Simulation summary

Crystal & Space group & System & Functional & Remark & Result \\
\hline
ZnHgS₂ & P3m1 & point defect V_Zn (q = 0) (site 2 of 3), 36 atoms per supercell & PBE & doubtful: the moment doesn't fit the electron count, so bands are partly filled on this k-mesh & M_tot per cell 1.557 μB; maximum spin magnetic moment on a single atom 0.178 μB \\
LiGeSi & R3m & (11-20) surface, 5.8 Å film & r2SCAN+D3(BJ)-ATM & doubtful: it includes the strain energy of another functional's geometry & specific surface energy 0.96 J/m2 \\
SnSiGe₂O₈ & P2 & - & PBE & - & calculated energy band gap 2.19 eV \\
BiSb3Te6 & - & sheet & PBEsol & - & E_vac − E_VBM 5.08 eV \\
NiIrSi & P6̄2m & - & r2SCAN & - & electronic density of states near the Fermi level (within about 0.4 eV) 0.507 states/eV per atom \\
TiGeSi & C2/c & (001)-oriented surface, d_slab = 8.6 Å & PET-MAD-S 1.6 (machine-learned potential) & - & specific surface energy 1.68 J/m2 \\
MoWSi₄ & Cmmm & (100)-oriented surface, d_slab = 4.6 Å & r2SCAN & - & specific surface energy 2.32 J/m2 \\
Ga3AsSb2 & I-4m2 & (100) surface, 6.3 Å film & PBEsol+D3(BJ) & - & E_vac − E_VBM 4.58 eV \\
γ-SnF₂ & P4₁2₁2 & (001)-oriented surface, d_slab = 6.1 Å & LDA & - & specific surface energy 0.50 J/m2 \\
Fe3Ni2 & R-3m & (0001) surface, 12.1 Å film & PBEsol & - & average nearest-neighbor distance ⟨dNN⟩ 2.344 angstrom; slab thickness between the outermost nuclei 11.01 angstrom; minimum distance between any two atoms 2.295 angstrom \\
AlScN₂ & P4/mmm & (110)-oriented surface, d_slab = 8.7 Å & PBE & - & specific surface energy 0.97 J/m2 \\
Ga₄AsPSb₂ & Pm & - & r2SCAN & - & isotropic shear modulus μ (Hill approximation) 41.51 GPa; aggregate Young's modulus Y (VRH) 102.5 GPa; highest phonon frequency at q = 0 for the cell used in the calculation 344.5 cm-1; ΔH_mix relative to Ga₂AsSb (Pmc21) and Ga₂PSb (Pmc21) 2.280 meV/atom; Poisson's ratio νH in the Hill approximation 0.234; calculated Vickers hardness (empirical relation) 6.268 GPa \\